Co2NiIn (I4/mmm, tetragonal) by DFT (PBEsol) => magnetization M 0.8 μ_B/atom
LiFe6SnGe3 (R3m, rhombohedral), -2.4% biaxial (0001) strain at constant perpendicular cell length by MS2 => magnetization M 0.8 μ_B/atom